DFT results

According to r²SCAN, chalcopyrite MgSiP2 has a shear modulus (Hill average) of 38.43 GPa, a Young's modulus (Hill average) of 99.37 GPa, an elastic constant C11 of 130.7 GPa, an elastic constant C12 of 54.82 GPa, an elastic constant C13 of 66.87 GPa and an elastic constant C33 of 89.99 GPa.
At the r²SCAN level, AgPd7 in C2/m, monoclinic shows a volume of 15 Å³/atom.
At the N12 level, the (001) surface of Ta6W5Ru in Immm (13.6 Å film) shows a work function of 4.5 eV.
At the GGA-PBEsol level, a (001)-oriented Hf2V2C3 surface in C2/m, monoclinic (14.9 Å thick film) shows a density of states within about 0.2 eV of the Fermi level of 0.510 states/eV per atom, a spin polarisation near the Fermi level of 5.02 % and a largest spin moment on one atom of 0.574 μB.
At the r²SCAN+D3(BJ) level, a neutral Bi vacancy (next to 8 Bi and 4 La) in CaLaBi6 in P4/mmm (32-atom cell, from the pure elements) (remark: doubtful) shows a defect formation energy of 0.6 eV.
According to HSE, the neutral In_i defect in BaAu2In in R-3m, rhombohedral (32-atom cell, μ_i = μ_i(pure element)) (remark: doubtful: it includes the strain energy of another functional's geometry) has a defect formation energy of 0.6 eV.
At the r²SCAN level, a (001)-oriented Sc5SbTe4 surface in I4/m, tetragonal (8.7 Å thick film) shows a surface energy of 0.4 J/m2.
At the r²SCAN level, LaZnSi in P-6m2, hexagonal shows a volume of 23 Å³/atom.
According to r²SCAN, the neutral V_Sc defect (site 1 of 2) in Sc2S3 in C2/c, monoclinic (30-atom simulation cell) (remark: doubtful: the moment doesn't fit the electron count, so bands are partly filled on this k-mesh) has a net spin moment of the cell of 2.738 μB and a largest spin moment on one atom of 0.395 μB.
At the HSE level, the (001) surface of Na4UO5 in I4/m (4.6 Å film) shows a theoretical band gap of 4.0 eV.
At the r²SCAN level, a neutral Ti vacancy in Ba3ZrTi2O9 in P-3m1 (30-atom cell) shows a mean outward shift of the defect site's first shell of neighbours of 0.210 Å and a largest shift of a host atom of 0.285 Å.
At the HSE level, the Ir_Co defect (site 1 of 2) in Co2NiCuAl4 in Pmm2, orthorhombic (1 in every 8 substituted) shows a substitution energy of -1.6 eV.
According to GGA-PBEsol, a (111)-oriented L12 TaRh3 surface (4.4 Å thick film) has a surface energy of 2.6 J/m2.
According to r²SCAN, the Sr_K defect in KHgC2N2I in Cmcm, orthorhombic (1 in every 6 substituted) (remark: doubtful) has a substitution energy of -0.4 eV.
According to LDA, NbNi2 in I4/mmm has a density of states within about 0.2 eV of the Fermi level of 0.628 states/eV per atom and a mean Fermi velocity of 3.240 10⁵ m/s.
According to rVV10, a nanosheet of ScI3 in R-3, rhombohedral (3-layer-thick film) has an electron affinity of 4.3 eV.